Calculated properties

* polar orthorhombic (Pca21) HfO2 with uncompensated vacancies on 1.56% of the O sites, clamped to the polar phase's (111) plane at +2% biaxial strain, in its own lowest orientation, Hf32O63 cell: DFT (LDA) (remark: not checked against measurements) energy relative to the polar Pca21 film 0.0 meV per formula unit
* tetragonal (P42/nmc) ZrO2 with Ca on 3.12% of the cation sites and compensating vacancies on 1.56% of the O sites, clamped to the polar phase's (001) plane at -1% biaxial strain, in its own lowest orientation, one quasi-random Zr31CaO63 cell: HSE06 on r2SCAN+rVV10 geometries (remark: the same calculation in r2SCAN+rVV10 missed its lab check) energy relative to the polar Pca21 film 20.0 meV per formula unit
* monoclinic (P21/c) Hf0.5Zr0.5O2 with La on 6.25% of the cation sites and compensating vacancies on 1.56% of the O sites, clamped to the polar phase's (001) plane at +3% biaxial strain, in its own lowest orientation, one quasi-random Hf15Zr15La2O63 cell: r2SCAN+rVV10 (remark: not checked against measurements) energy relative to the polar Pca21 film -67.9 meV per formula unit
* t-HfO2:Sr (P42/nmc) with 3.12% Sr on the cation sublattice and 1.56% charge-compensating V_O on the O sublattice, clamped to the polar phase's (111) plane at +1% biaxial strain, in its own lowest orientation, one quasi-random Hf31SrO63 cell: DFT (LDA) (remark: the same calculation in r2SCAN+rVV10 missed its lab check; the tetragonal cell is distorted, and is tetragonal only on average) energy relative to the polar Pca21 film 29.6 meV per formula unit
* HfO2 (polar orthorhombic Pca2₁) doped with Ba on 3.12% of the cation sublattice and charge-balanced by vacancies on 1.56% of O sites, clamped to the polar phase's (111) plane at 0% biaxial strain, in its own lowest orientation, one quasi-random Hf31BaO63 cell: DFT-r2SCAN (remark: not checked against measurements) energy relative to the polar Pca21 film 0.0 meV per formula unit
* oxygen-deficient m-Hf0.5Zr0.5O2, S.G. P21/c, 1.56% of the oxygen sublattice vacant without charge compensation, clamped to the polar phase's (001) plane at -2% biaxial strain, in its own lowest orientation, one quasi-random Hf16Zr16O63 cell: DFT-PBEsol (remark: not checked against measurements) energy relative to the polar Pca21 film -40.4 meV per formula unit
* monoclinic HfO2, space group P21/c, with Ti substituted on 6.25% of the cation sublattice, clamped to the polar phase's (111) plane at -3% biaxial strain, in its own lowest orientation, one quasi-random Hf30Ti2O64 cell: r2SCAN+rVV10 (remark: not checked against measurements; the monoclinic phase is strongly distorted) energy relative to the polar Pca21 film -24.2 meV per formula unit
* monoclinic ZrO2, space group P21/c, with Ce substituted on 6.25% of the cation sublattice, clamped to the polar phase's (001) plane at 0% biaxial strain, in its own lowest orientation, one quasi-random Zr30Ce2O64 cell: r2SCAN+rVV10 (remark: not checked against measurements) energy relative to the polar Pca21 film -16.3 meV per formula unit
* vacancy-compensated Sc-doped Hf0.5Zr0.5O2 (monoclinic, P21/c) with 6.25% Sc on cation sites and 1.56% vacancies on O sites, clamped to the polar phase's (001) plane at -1% biaxial strain, in its own lowest orientation, one quasi-random Hf15Zr15Sc2O63 cell: DFT (LDA) (remark: not checked against measurements) energy relative to the polar Pca21 film -33.2 meV per formula unit
* tetragonal (P42/nmc) HfO2 with Ca on 3.12% of the cation sites and compensating vacancies on 1.56% of the O sites, clamped to the polar phase's (111) plane at +2% biaxial strain, in its own lowest orientation, one quasi-random Hf31CaO63 cell: DFT-PBEsol (remark: the same calculation in r2SCAN+rVV10 missed its lab check; the tetragonal cell is distorted, and is tetragonal only on average) energy relative to the polar Pca21 film 28.2 meV per formula unit
* titanium-doped Hf0.5Zr0.5O2 in the polar Pca2_1 phase, Ti on 6.25% of cation sites, clamped to the polar phase's (111) plane at 0% biaxial strain, in its own lowest orientation, one quasi-random Hf15Zr15Ti2O64 cell: DFT (LDA) (remark: not checked against measurements) energy relative to the polar Pca21 film 0.0 meV per formula unit
* Hf0.5Zr0.5O2 (Pbcn, SG 60) with cerium at 6.25% of cation sites, clamped to the polar phase's (001) plane at -2% biaxial strain, in its own lowest orientation, one quasi-random Hf15Zr15Ce2O64 cell: HSE06 on r2SCAN+rVV10 geometries (remark: not checked against measurements) energy relative to the polar Pca21 film -14.0 meV per formula unit
* tetragonal P42/nmc ZrO2 with Si substituting 6.25% of the cations, clamped to the polar phase's (001) plane at -3% biaxial strain, in its own lowest orientation, one quasi-random Zr30Si2O64 cell: HSE06 on r2SCAN+rVV10 geometries (remark: the same calculation in r2SCAN+rVV10 missed its lab check; the tetragonal cell is distorted, and is tetragonal only on average) energy relative to the polar Pca21 film -69.9 meV per formula unit
* ZrO2 (polar orthorhombic Pca2₁) doped with Gd on 6.25% of the cation sublattice and charge-balanced by vacancies on 1.56% of O sites, clamped to the polar phase's (111) plane at +1% biaxial strain, in its own lowest orientation, one quasi-random Zr30Gd2O63 cell: HSE06 on r2SCAN+rVV10 geometries (remark: not checked against measurements) energy relative to the polar Pca21 film 0.0 meV per formula unit
* t-ZrO2:Al (P42/nmc) with 6.25% Al on the cation sublattice and 1.56% charge-compensating V_O on the O sublattice, clamped to the polar phase's (111) plane at +2% biaxial strain, in its own lowest orientation, one quasi-random Zr30Al2O63 cell: DFT-PBEsol (remark: the same calculation in r2SCAN+rVV10 missed its lab check; the polar phase is strongly distorted; the tetragonal cell is distorted, and is tetragonal only on average) energy relative to the polar Pca21 film 1.6 meV per formula unit
* polar orthorhombic (Pca21) HfO2 with uncompensated vacancies on 3.12% of the O sites, clamped to the polar phase's (111) plane at -2% biaxial strain, in its own lowest orientation, Hf32O62 cell: DFT (LDA) (remark: not checked against measurements) energy relative to the polar Pca21 film -0.1 meV per formula unit